- rhombohedral ZnIn2SnO6 (space group R3, rhombohedral): r2SCAN spontaneous polarisation 91.9 μC/cm2, upper-bound estimate of the polarization reversal barrier Eb 144 meV/atom, potential-well depth of the polar phase (upper limit) 66.3 meV/atom, intrinsic coercive field Ec (upper bound) 72.1 MV/cm, energy difference ΔE (non-polar reference minus polar structure) 66.3 meV/atom
- trigonal CdZnSeS (space group P3m1, trigonal): r2SCAN spontaneous polarisation 58.5 μC/cm2, upper-bound estimate of the polarization reversal barrier Eb 190 meV/atom, potential-well depth of the polar phase (upper limit) 190 meV/atom, intrinsic coercive field Ec (upper bound) 47.2 MV/cm, energy difference ΔE (non-polar reference minus polar structure) 190 meV/atom
- Ba2CuMgMn2F14 (space group P-1): r2SCAN+U spontaneous polarisation 0.0 μC/cm2
- Ba14Sn3As12 (space group R3): r2SCAN+rVV10 spontaneous polarisation 16.3 μC/cm2, upper-bound estimate of the polarization reversal barrier Eb 70.7 meV/atom, potential-well depth of the polar phase (upper limit) 70.7 meV/atom, intrinsic coercive field Ec (upper bound) 33.0 MV/cm, energy difference ΔE (non-polar reference minus polar structure) 70.7 meV/atom
- wurtzite CuI (space group P6_3mc, hexagonal): r2SCAN+rVV10 spontaneous polarisation 26.7 μC/cm2, upper-bound estimate of the polarization reversal barrier Eb 101 meV/atom, potential-well depth of the polar phase (upper limit) 101 meV/atom, intrinsic coercive field Ec (upper bound) 33.9 MV/cm, energy difference ΔE (non-polar reference minus polar structure) 101 meV/atom
- CsNiCl3-type CsCdBr3: r2SCAN+rVV10 spontaneous polarisation 0.0 μC/cm2
- MnIn2CrO6 (space group P1): r2SCAN+U spontaneous polarisation 77.1 μC/cm2, upper-bound estimate of the polarization reversal barrier Eb 65.1 meV/atom
- orthorhombic Mg2AlTaN4 (space group Pmn2_1, orthorhombic): r2SCAN spontaneous polarisation 114 μC/cm2, upper-bound estimate of the polarization reversal barrier Eb 35.6 meV/atom, potential-well depth of the polar phase (upper limit) 29.9 meV/atom, intrinsic coercive field Ec (upper bound) 15.1 MV/cm, energy difference ΔE (non-polar reference minus polar structure) 29.9 meV/atom
- triclinic Bi2FeTiO6 (space group P1, triclinic): r2SCAN+U spontaneous polarisation 107 μC/cm2, upper-bound estimate of the polarization reversal barrier Eb 60.9 meV/atom
- trigonal MgZnSe2 (space group P3m1, trigonal): r2SCAN+rVV10 spontaneous polarisation 55.1 μC/cm2, upper-bound estimate of the polarization reversal barrier Eb 128 meV/atom, potential-well depth of the polar phase (upper limit) 128 meV/atom, intrinsic coercive field Ec (upper bound) 33.5 MV/cm, energy difference ΔE (non-polar reference minus polar structure) 128 meV/atom
- BiAlO3 (space group R3m): r2SCAN spontaneous polarisation 104 μC/cm2, upper-bound estimate of the polarization reversal barrier Eb 70.5 meV/atom, potential-well depth of the polar phase (upper limit) 70.5 meV/atom, intrinsic coercive field Ec (upper bound) 15.1 MV/cm, energy difference ΔE (non-polar reference minus polar structure) 70.5 meV/atom
- triclinic La4Zr3O12 (space group P1, triclinic): r2SCAN spontaneous polarisation 39.2 μC/cm2, upper-bound estimate of the polarization reversal barrier Eb 53.3 meV/atom, potential-well depth of the polar phase (upper limit) 53.3 meV/atom, intrinsic coercive field Ec (upper bound) 22.9 MV/cm, energy difference ΔE (non-polar reference minus polar structure) 53.3 meV/atom
- NbOI2 (space group C2): r2SCAN+rVV10 spontaneous polarisation 16.4 μC/cm2, upper-bound estimate of the polarization reversal barrier Eb 1.3 meV/atom, potential-well depth of the polar phase (upper limit) 1.3 meV/atom, intrinsic coercive field Ec (upper bound) 0.8 MV/cm, energy difference ΔE (non-polar reference minus polar structure) 1.3 meV/atom
- monoclinic Ba2SnOF6 (space group Cc, monoclinic): r2SCAN spontaneous polarisation 29.9 μC/cm2, upper-bound estimate of the polarization reversal barrier Eb 104 meV/atom, potential-well depth of the polar phase (upper limit) 25.8 meV/atom, intrinsic coercive field Ec (upper bound) 101 MV/cm, energy difference ΔE (non-polar reference minus polar structure) 96.1 meV/atom
- orthorhombic Ba3Fe2TiO8 (space group Ama2, orthorhombic): r2SCAN+U spontaneous polarisation 1.7 μC/cm2, upper-bound estimate of the polarization reversal barrier Eb 35.3 meV/atom, potential-well depth of the polar phase (upper limit) 35.3 meV/atom, energy difference ΔE (non-polar reference minus polar structure) 35.3 meV/atom
- Y2Ti2O7 (space group P21): r2SCAN spontaneous polarisation 22.3 μC/cm2, upper-bound estimate of the polarization reversal barrier Eb 37.1 meV/atom, potential-well depth of the polar phase (upper limit) 28.3 meV/atom, intrinsic coercive field Ec (upper bound) 76.1 MV/cm, energy difference ΔE (non-polar reference minus polar structure) 28.3 meV/atom
- hexagonal BaGa2O4 (space group P6_3, hexagonal): r2SCAN spontaneous polarisation 0.0 μC/cm2, upper-bound estimate of the polarization reversal barrier Eb 3.5 meV/atom, potential-well depth of the polar phase (upper limit) 3.5 meV/atom, energy difference ΔE (non-polar reference minus polar structure) 3.5 meV/atom
- TiVO4 (space group Pmn21): r2SCAN+U spontaneous polarisation 8.9 μC/cm2, upper-bound estimate of the polarization reversal barrier Eb 16.6 meV/atom
- monoclinic NbOBr2 (space group C2, monoclinic): r2SCAN+rVV10 spontaneous polarisation 20.5 μC/cm2, upper-bound estimate of the polarization reversal barrier Eb 2.1 meV/atom, potential-well depth of the polar phase (upper limit) 2.1 meV/atom, intrinsic coercive field Ec (upper bound) 1.1 MV/cm, energy difference ΔE (non-polar reference minus polar structure) 2.1 meV/atom
- orthorhombic Y2Cu2O5 (space group Pna2_1, orthorhombic): r2SCAN spontaneous polarisation 0.3 μC/cm2, upper-bound estimate of the polarization reversal barrier Eb 21.6 meV/atom, potential-well depth of the polar phase (upper limit) 21.6 meV/atom, energy difference ΔE (non-polar reference minus polar structure) 21.6 meV/atom
- rhombohedral AgCoS2 (space group R3m, rhombohedral): r2SCAN spontaneous polarisation 12.3 μC/cm2, upper-bound estimate of the polarization reversal barrier Eb 54.7 meV/atom, potential-well depth of the polar phase (upper limit) -44.8 meV/atom, intrinsic coercive field Ec (upper bound) 128 MV/cm, energy difference ΔE (non-polar reference minus polar structure) -44.8 meV/atom
- GaO (space group Imm2): r2SCAN spontaneous polarisation 77.4 μC/cm2, upper-bound estimate of the polarization reversal barrier Eb 51.7 meV/atom, potential-well depth of the polar phase (upper limit) 36.7 meV/atom, intrinsic coercive field Ec (upper bound) 29.1 MV/cm, energy difference ΔE (non-polar reference minus polar structure) 36.7 meV/atom
- triclinic CaFe4(PO4)4 (space group P1, triclinic): r2SCAN+U spontaneous polarisation 4.0 μC/cm2
- rhombohedral YInSe2 (space group R3m, rhombohedral): r2SCAN+rVV10 spontaneous polarisation 3.9 μC/cm2, upper-bound estimate of the polarization reversal barrier Eb 36.0 meV/atom, potential-well depth of the polar phase (upper limit) -20.3 meV/atom, energy difference ΔE (non-polar reference minus polar structure) -20.3 meV/atom
- epsilon-VO(PO4) (space group Cc, monoclinic): r2SCAN spontaneous polarisation 66.2 μC/cm2, upper-bound estimate of the polarization reversal barrier Eb 73.3 meV/atom, potential-well depth of the polar phase (upper limit) 73.3 meV/atom, intrinsic coercive field Ec (upper bound) 27.7 MV/cm, energy difference ΔE (non-polar reference minus polar structure) 73.3 meV/atom
- VAs3O9 (space group Cc): r2SCAN+U spontaneous polarisation 0.4 μC/cm2, upper-bound estimate of the polarization reversal barrier Eb 12.5 meV/atom
- monoclinic Pb3ZrTi2O9 (space group Cm, monoclinic): r2SCAN spontaneous polarisation 92.9 μC/cm2, upper-bound estimate of the polarization reversal barrier Eb 22.5 meV/atom, potential-well depth of the polar phase (upper limit) 22.5 meV/atom, intrinsic coercive field Ec (upper bound) 4.7 MV/cm, energy difference ΔE (non-polar reference minus polar structure) 22.5 meV/atom
- tetragonal Ba4Sb2O (space group I4mm, tetragonal): r2SCAN+rVV10 spontaneous polarisation 8.9 μC/cm2, upper-bound estimate of the polarization reversal barrier Eb 3.7 meV/atom, potential-well depth of the polar phase (upper limit) 3.7 meV/atom, intrinsic coercive field Ec (upper bound) 2.9 MV/cm, energy difference ΔE (non-polar reference minus polar structure) 3.7 meV/atom
- monoclinic NaYNiWO6 (space group P2_1, monoclinic): r2SCAN+U spontaneous polarisation 19.6 μC/cm2, upper-bound estimate of the polarization reversal barrier Eb 34.9 meV/atom, potential-well depth of the polar phase (upper limit) 34.9 meV/atom, intrinsic coercive field Ec (upper bound) 38.9 MV/cm, energy difference ΔE (non-polar reference minus polar structure) 34.9 meV/atom
- orthorhombic Ag2ZnScF7 (space group Imm2, orthorhombic): r2SCAN spontaneous polarisation 3.2 μC/cm2, upper-bound estimate of the polarization reversal barrier Eb 0.2 meV/atom, potential-well depth of the polar phase (upper limit) 0.2 meV/atom, energy difference ΔE (non-polar reference minus polar structure) 0.2 meV/atom
- tetragonal Ba2Gd2O5 (space group P4mm, tetragonal): r2SCAN spontaneous polarisation 30.6 μC/cm2, upper-bound estimate of the polarization reversal barrier Eb 11.9 meV/atom, potential-well depth of the polar phase (upper limit) 11.9 meV/atom, intrinsic coercive field Ec (upper bound) 5.1 MV/cm, energy difference ΔE (non-polar reference minus polar structure) 11.9 meV/atom
- orthorhombic Ag2MgScF7 (space group Imm2, orthorhombic): r2SCAN spontaneous polarisation 3.3 μC/cm2, upper-bound estimate of the polarization reversal barrier Eb 0.3 meV/atom, potential-well depth of the polar phase (upper limit) 0.3 meV/atom, intrinsic coercive field Ec (upper bound) 1.6 MV/cm, energy difference ΔE (non-polar reference minus polar structure) 0.3 meV/atom